Calculated properties

## Br1 Cl3 Cs2 I2 Pb2 in Amm2, No. 38
B3LYP results
remark: doubtful: it includes the strain energy of another functional's geometry
energy of mixing from Cs2Pb2Cl5Br and Cs2Pb2I5Br in the Amm2 structure: 6.690 meV/atom